| formula | space group | case | method | ML-potential energy change for the most favourable interchange of two atoms (ML-relaxed cells, not DFT-relaxed) [eV] | machine-learned potential energy difference, lowest competing ordering minus the given structure, in cells relaxed by that potential and not by DFT (smallest cells, or any size if clearly below that structure) [meV per atom] |
|---|---|---|---|---|---|
| Ba<sub>2</sub>HoGaSe<sub>5</sub> (barium holmium gallium selenide) | Cmc2<sub>1</sub> | pair: Ga Ho | a learned potential | 1.40 | 82 |
| Ti4MoN5 | I4/m | pair: Mo Ti | a learned potential | -0.29 | -11 |
| LuP2O2N3 | P21/c | pair: N O | a learned potential | 1.50 | 43 |
| Al5C3N | P63/mmc | pair: C N | a learned potential | 0.02 | 8 |
| YCoNi<sub>3</sub>B (yttrium cobalt nickel boride) | P6/mmm | pair: Co Ni | a learned potential | -0.23 | -34 |
| hexagonal NiSb | - | - | a learned potential | 4.60 | 687 |
| CaAgTlIn intermetallic | Pmma | pair: In Tl | a learned potential | -0.01 | -4 |
| Cr<sub>2</sub>TiO<sub>5</sub> (chromium titanium oxide) | C2/c | pair: Cr Ti | a learned potential | -0.22 | -46 |
| BaMg16Zn15Te32 | F222 | pair: Mg Zn | a learned potential | -0.08 | -3 |
| Cd<sub>4</sub>Te<sub>3</sub>Se | I-42m | pair: Se Te | a learned potential | 0.00 | 1 |
| ZnRe<sub>6</sub>Mo<sub>2</sub>W<sub>3</sub>Hf<sub>6</sub> | R-3m | pair: Mo Re | a learned potential | -0.11 | -11 |